First-principles data

a-InGaZnO₄ obtained at a quenching rate of 270 K ps⁻¹, O atom (bonded to 3 Zn at 1.87 to 1.91 Å), defect-free, melt-quenched sample 5; r2SCAN (remark: such values missed their lab check; a learned potential made the glass); electric quadrupole coupling constant C_Q of the O-17 nucleus 4.88 MHz; quadrupole asymmetry parameter η 0.08